Computed values

formula  system  method  remark  activation barrier from the separately adsorbed reactants [eV]
reaction Hf(N(CH3)2)3(NH)* + H* → Hf(N(CH3)2)2(NH)* + HN(CH3)2* on Hf/N-terminated HfN(100)  -  optB88-vdW//rev-vdW-DF2  the same calculation in rev-vdW-DF2 missed its lab check; a much lower path may exist  2.33
reaction ZrHBr3* + H* → ZrBr3* + H2* on Al-terminated D023-ZrAl3(110)  -  r2SCAN+rVV10//rev-vdW-DF2  the same calculation in rev-vdW-DF2 missed its lab check; only an estimate, as no saddle converged  1.57
Langmuir–Hinshelwood step H2O2* + Cl* → OOH* + HCl* on the (111) surface of Ir precovered with 7.8 Cl per nm²  lateral cell area: 1.03 nm²  rev-vdW-DF2  this method missed its lab check on clean surfaces' barriers; the layer rearranges into a higher form than its reference, and a lower one may exist; the barrier may be too high, as the path starts above the reactants' lowest state; the saddle has no imaginary mode on a rigid slab; the search may have missed a lower arrangement of the layer; the saddle is mainly another motion than the bond's breaking; a reactant or product has no intact minimum  1.12
reaction NiCl* + H* → Ni* + HCl* on Al-terminated Ni2Al3(10-11)  -  RPBE//rev-vdW-DF2  the path's real top is probably higher; only an estimate, as no saddle converged; the top lies below the separated reactants or products  2.20